First-principles data

## trimethylsilylated α-cristobalite SiO₂(101) (2.4 OSiMe3/nm², 2.4 OH/nm²), band of the Si-O stretch of OH bonded to Si (mixed with the motion of the slab's own bonds; one mode per cell) at the reacting site before the step O-H* + SiMe3(NMe2) → O-SiMe3* + HNMe2, cell area 1.6 nm²
r2SCAN+rVV10 results
remark: such values missed their lab check in r2SCAN+rVV10; one of several forms of this termination
harmonic frequency: 957 cm⁻¹
ν̃_harm with H replaced by ²H: 935 cm⁻¹